Within DFT-PBEsol, ThCr2Si2-type LaCo2P2 (space group I4/mmm) is found to have a net moment of 0.17 μB per atom. Experiment gives it a saturation moment per atom of 0.16 μB.
Ti-site In in monoclinic thorium titanate (space group C2/c) (12.5% In substitution) was studied in DFT-r2SCAN, where its lattice constant a equals 10.86 Å, its lattice constant b equals 8.649 Å, its lattice constant c equals 5.249 Å, its mean distance from the doped site to its 6 nearest neighbours equals 2.129 Å and its change in volume per atom equals 1.658 %.
the orthorhombic CaZnF4(010) surface (space group Cmmm) (film thickness 3.5 Å) was studied in vdW-DF-cx, where its electron affinity equals 2.77 eV.
the β-silicon nitride(0001) surface (film thickness 4.4 Å) was studied in PBE+D3, where its electron affinity equals 4.64 eV. When Si3N4 (amorphous) is measured, the electron affinity is 2.1 eV.
Pb substituting for Ti in ZrTiN2 (space group P4/mmm) (1 in 8) was studied in MACE-MPA-0 (machine-learned potential), where its substitution energy equals 6.18 eV.
monoclinic BiSbSeTe2 (space group C2/m) was studied in r²SCAN+D3(BJ), where its energy of formation equals -0.27 eV per atom.
Si-site Al in alpha-strontium disilicide (substituted fraction x = 1/16) was studied in DFT-r2SCAN, where its lattice constant a equals 6.564 Å, its mean distance from the doped site to its 3 nearest neighbours equals 2.458 Å and its change in volume per atom equals 0.930 %.
the orthorhombic Mo2AsP(100) surface (space group Pmn21) (film thickness 6.6 Å) was studied in DFT-PBE, where its surface energy equals 1.72 J/m².
An ultrathin sheet of TaRhTe2S2 was studied in DFT-PBE, where its mean distance to the nearest neighbour equals 2.506 Å, its height between the outermost atoms equals 3.346 Å, its lattice constant a equals 3.587 Å, its lattice constant b equals 12.37 Å, its mean distance from Te to its 3 nearest neighbours equals 2.779 Å and its mean distance from S to its 3 nearest neighbours equals 2.426 Å.
the orthorhombic CdHgZnTe3(010) surface (space group Imm2) (film thickness 9.0 Å) was studied in DFT-r2SCAN, where its surface energy equals 0.23 J/m².
Within HSE06@PBE, the cubic zirconium silicate(110) surface (space group F-43m) (film thickness 11.7 Å) is found to have a theoretical smallest direct gap of 2.976 eV.
clausthalite (lead selenide) was studied in DFT (LDA), where its theoretical widest gap near the Fermi level equals 0.316 eV and its theoretical gap between filled and empty levels equals 0.316 eV. Experiment gives PbSe (Fm-3m) a band gap of 0.27 eV (approximate).
A neutral Ru vacancy (site 2 of 3) in orthorhombic Ru5CuAl6 (space group Cmmm) (24-atom cell, chemical potentials of the pure elements) was studied in DFT-PBEsol, where its defect formation energy equals 1.35 eV.
Within PET-OMat-S (machine-learned potential), the (110) surface of Sc4InN5 (space group C2/m) (12.1 Å film) is found to have a surface energy of 2.32 J/m².
Within DFT-PBEsol, trigonal CdPd11Au6In6Sn6 (space group P31m) is found to have a density of states within about 0.4 eV of the Fermi level of 0.369 states/eV per atom.
Within DFT-PBEsol, Te-site I in α-germanium telluride (space group R3m) (substituted fraction x = 1/16) is found to have a lattice constant a of 4.152 Å, a lattice constant c of 10.47 Å, a mean distance from the doped site to its 6 nearest neighbours of 3.079 Å and a change in volume per atom of 0.101 %.